Calculated properties

compound	space group	system	method	remark	result
FePt₂TaO₈	Immm	temperature: 300	Boltzmann equation in the hybrid HSE06	without scattering by spins, k-mesh untested	mean lattice thermal conductivity in HSE06 at 300 K 26.5 W/(m K); lattice thermal conductivity in its worst direction at 300 K by the Boltzmann equation in HSE06 20.02 W/(m K); ratio of the best direction's lattice thermal conductivity to the worst's at 300 K by the Boltzmann equation in HSE06 1.93
LaMg₇Al₅	Imm2	-	r2SCAN meta-GGA	-	ratio of the second-greatest to the greatest of the three principal plasma energies 0.78; share of sunlight that a flat surface absorbs 23 %; transmittance of daylight through a film 200 nm thick 0.00 %; plasmonic quality −ε1/ε2 at 555 nm 1.08; reflectance at 555 nm 76 %; contrast of the reflectance between polarisations at 555 nm 4 points